DFT results

[PBEsol] Mg1 O6 P1 V1 (No. 8): calculated minimum direct band gap = 2.178 eV